Calculated properties

Calculations on a (010)-oriented Ge₅Si surface in #11 (8.0 Å thick hydrogen-passivated film) with hybrid DFT (HSE06) yield a CBM depth below vacuum of 3.0 eV.

Calculations on a (100)-oriented FH₃K₄ surface in #139 (13.7 Å thick layer) with hybrid DFT (HSE06) yield a CBM depth below vacuum of 0.6 eV.

Calculations on a (100)-oriented GeSi₂Sn surface in #10 (6.7 Å thick hydrogen-passivated film) with HISS+SOC yield a CBM depth below vacuum of 3.6 eV.

Calculations on a (010)-oriented LaO₂ surface in #38 (5.6 Å thick layer) with hybrid DFT (HSE06) yield a CBM depth below vacuum of 1.7 eV.

Calculations on a (110)-oriented CdMgTe₂ surface in #26 (7.9 Å thick layer) with DFT (PBEsol) yield a CBM depth below vacuum of 3.7 eV.

Calculations on a (001)-oriented Br₅P surface in #57 (8.4 Å thick layer) with DFT (r2SCAN) yield a CBM depth below vacuum of 4.3 eV.

With DFT (LDA), we obtain for a free-standing 2D crystal of GaSbSe₂Te in #6 (2 layers thick) (remark: doubtful: the smearing may have much effect on the result) a CBM depth below vacuum of 5.1 eV.

With DFT (PBEsol), we obtain for a (112̄0)-oriented KLuO₂ surface in #166 (5.0 Å thick layer) a CBM depth below vacuum of 1.8 eV.

With DFT (r2SCAN), we obtain for a (100)-oriented Cd₃Mg₂S₃Se₂ surface in #44 (8.3 Å thick layer) a CBM depth below vacuum of 3.8 eV.

Calculations on a (010)-oriented AsBi₃Te₃ surface in #11 (4.3 Å thick layer) with hybrid DFT (HSE06) yield a CBM depth below vacuum of 4.3 eV.

With DFT (LDA), we obtain for a (100)-oriented BaS₃ surface in #41 (10.3 Å thick layer) a CBM depth below vacuum of 3.5 eV.

Calculations on a free-standing 2D crystal of SbSe₂ in #12 (1-layer-thick film) with r2SCAN+D3(BJ) yield a CBM depth below vacuum of 3.9 eV.

With mBEEF, we obtain for a (001)-oriented Cl₄Cu₂KLi surface in #23 (16.0 Å thick layer) (remark: doubtful: the result may owe much to the strain of another method's geometry) a CBM depth below vacuum of 2.8 eV.

With AM05, we obtain for a (112̄0)-oriented AlN₂Ta surface in #156 (6.2 Å thick layer) a CBM depth below vacuum of 3.1 eV.

Calculations on a free-standing 2D crystal of H₂O₆P₂Zr in #147 (2 layers thick) with HISS yield a CBM depth below vacuum of 1.2 eV.

With mBEEF, we obtain for a (001)-oriented AgScTe₂ surface in #113 (9.1 Å thick layer) a CBM depth below vacuum of 4.2 eV.

With TM, we obtain for the (010) surface of MgAuBiTe3 in P21/m (8.8 Å film) a CBM depth below vacuum of 4.1 eV.

With WC, we obtain for a (100)-oriented Ag₂AsS₄Tl surface in #23 (10.0 Å thick layer) (remark: doubtful: the cells may differ in a second way, such as a distortion that only some of them made, so their differences needn't come from the stated change) a CBM depth below vacuum of 4.2 eV.

Calculations on a free-standing 2D crystal of AsNbO₄ in #2 (1-layer-thick film) with r2SCAN+D3(BJ)-ATM yield a CBM depth below vacuum of 3.4 eV.

With DFT (r2SCAN), we obtain for a (010)-oriented Gd₂O₇Si₂ surface in #14 (16.5 Å thick layer) a CBM depth below vacuum of 2.2 eV.

With hybrid DFT (HSE06), we obtain for a (112̄0)-oriented CsRhSe₂ surface in #164 (11.6 Å thick layer) a CBM depth below vacuum of 2.3 eV.

With HISS+SOC, we obtain for a (010)-oriented Cd₂MgSTe₂ surface in #8 (4.4 Å thick layer) a CBM depth below vacuum of 3.0 eV.

Calculations on the (110) surface of CrGeO4 in I41md (4.4 Å film) with r2SCAN+rVV10 yield a CBM depth below vacuum of 6.6 eV.

With r2SCAN+D3(BJ), we obtain for a free-standing 2D crystal of SeTeZr in #12 (2 layers thick) a CBM depth below vacuum of 5.1 eV.